{"compound": "InGa3Al3As7", "space_group": "R3m", "method": "DFT (PBEsol)", "ΔH_f [eV/atom]": -0.3}
{"compound": "InCdCrBr6", "space_group": "P312", "method": "DFT (r2SCAN)", "remark": "doubtful: it includes the strain energy of another functional's geometry", "ΔH_f [eV/atom]": -1.1}
{"compound": "TiO2", "space_group": "P63/mmc", "experimental value": "TiO2 (phase not stated): formation enthalpy -944.7 kJ/mol, or -3.264 eV/atom (298 K)", "method": "DFT (r2SCAN)", "ΔH_f [eV/atom]": -3.2}
{"compound": "Ca2TaTiO6", "space_group": "R3", "method": "DFT (r2SCAN)", "ΔH_f [eV/atom]": -3.3}
{"compound": "ZrW2MoSi4", "space_group": "C2/m", "method": "vdW-DF-cx", "remark": "doubtful: it includes the strain energy of another functional's geometry", "ΔH_f [eV/atom]": -0.1}
{"compound": "GdAsO4", "space_group": "I41/a", "method": "DFT (r2SCAN)", "ΔH_f [eV/atom]": -2.6}
{"compound": "Pt12Ni2Ru", "space_group": "I4/m", "method": "DFT (PBEsol)", "ΔH_f [eV/atom]": 0.0}
{"compound": "In2AgSb", "space_group": "Amm2", "method": "RPA@r2SCAN", "remark": "doubtful: it includes the strain energy of another functional's geometry", "ΔH_f [eV/atom]": 0.1}
{"compound": "VRe", "space_group": "Imma", "method": "BLYP", "remark": "doubtful: it includes the strain energy of another functional's geometry", "ΔH_f [eV/atom]": -0.3}
{"compound": "PbGeS2", "space_group": "P4/mmm", "method": "LAK", "ΔH_f [eV/atom]": -0.3}
{"compound": "Nb3WSe6", "space_group": "R3", "method": "hybrid DFT (HSE06)", "remark": "doubtful: it includes the strain energy of another functional's geometry", "ΔH_f [eV/atom]": -0.6}
{"compound": "Sr3RuO6", "space_group": "R-3", "method": "SevenNet-l3i5 (machine-learned potential)", "ΔH_f [eV/atom]": -2.1}
{"compound": "cubic PbHfO3", "space_group": "Pm-3m", "method": "DFT (r2SCAN)", "remark": "doubtful: two programs disagree under PBEsol", "ΔH_f [eV/atom]": -2.8}
{"compound": "Co5RhPt2", "space_group": "P3m1", "method": "DFT (r2SCAN)", "ΔH_f [eV/atom]": 0.0}
{"compound": "PdV7Ge4", "space_group": "P-3m1", "method": "optPBE-vdW", "remark": "doubtful: it includes the strain energy of another functional's geometry", "ΔH_f [eV/atom]": -0.2}
{"compound": "Fe6CoNi3", "space_group": "P4mm", "method": "DFT (r2SCAN)", "remark": "doubtful: it includes the strain energy of another functional's geometry", "ΔH_f [eV/atom]": 0.0}
{"compound": "Au4Mn2Li3", "space_group": "C2/m", "method": "DFT (r2SCAN)", "remark": "doubtful: it includes the strain energy of another functional's geometry", "ΔH_f [eV/atom]": -0.4}
{"compound": "ScRh2Ga4", "space_group": "R-3m", "method": "DFT (r2SCAN)", "ΔH_f [eV/atom]": -0.7}
{"compound": "InAlS2", "space_group": "I4/mcm", "method": "hybrid DFT (HSE06)", "remark": "doubtful: it includes the strain energy of another functional's geometry", "ΔH_f [eV/atom]": -0.9}
{"compound": "Cs6GaBAs4", "space_group": "C2", "method": "DFT (r2SCAN)", "ΔH_f [eV/atom]": -0.6}
{"compound": "TaAu6Sb", "space_group": "P4/mmm", "method": "optB86b-vdW", "remark": "doubtful: it includes the strain energy of another functional's geometry", "ΔH_f [eV/atom]": 0.1}
{"compound": "AuZn5", "space_group": "F-43m", "method": "AM05", "ΔH_f [eV/atom]": 0.0}
{"compound": "Cr2InC", "space_group": "R3m", "method": "r2SCAN+rVV10", "ΔH_f [eV/atom]": 0.1}
{"compound": "Hf5Ga2B3", "space_group": "R-3m", "method": "MACE-MPA-0 (machine-learned potential)", "ΔH_f [eV/atom]": -0.5}